First-principles data

Formula, System, Method, Remark, "Infrared intensity (per cell, field normal to the surface) [km/mol]"
(101) surface of α-cristobalite SiO2 with 4.9 Q³ silanols/nm², "band of the symmetric C-H stretch of CH3 bonded to Mo (one mode per cell) at the reacting site after the step O-MoCl4* + AlMe3 → O-MoMeCl3* + AlMe2Cl (earlier: MoCl5 binds at O-H and loses Cl as HCl), 1.6 nm² cell", r2SCAN+rVV10, not checked against measurements; the product may have lower forms, 0.9